First-principles data

Crystal; Symmetry; System; Method; Remark; ²⁷Al isotropic hyperfine coupling constant [MHz]; ²⁷Al anisotropic hyperfine constant b (A∥ = a + 2b) [MHz]
α-Al2O3; R-3c; interstitial Co, charge +1, spin 1, about S6 symmetry, nucleus: Al with 6 O at 1.83 to 2.03 Å, 2.81 Å from the atom with the most spin, mean of 6 alike; r2SCAN on HSE06 geometries; the isotropic part lacks core polarization; -0.80; 0.84
wurtzite AlN; -; manganese-for-aluminum substitution, charge -1, spin 5/2, about C3v symmetry, nucleus: Al with 4 N at 1.84 to 1.91 Å, 3.12 Å from the atom with the most spin, mean of 6 alike; PBEsol on HSE06 geometries; the isotropic part lacks core polarization; 3.78; 0.58
4H-SiC; -; aluminum–chlorine defect pair (Al_Si–Cl_C), 4H polytype, charge -1, spin 1/2, on the hexagonal site of C and the quasi-cubic site of Si, about C1 symmetry, nucleus: Al with 3 C at 1.92 to 1.93 Å and 1 Cl at 2.25 Å, part of the defect, 3.8 Å from the atom with the most spin; DD-PBE0 on HSE06 geometries; the isotropic part lacks core polarization; 0.19; 0.15
baddeleyite-type HfO2; -; aluminum–copper defect pair (Al_Hf–Cu_i), charge +3, spin 1/2, about C1 symmetry, nucleus: Al with 6 O at 1.85 to 2.18 Å and 1 Cu at 2.53 Å, part of the defect, 2.96 Å from the atom with the most spin; r2SCAN on HSE06 geometries; the isotropic part lacks core polarization; -0.52; 0.51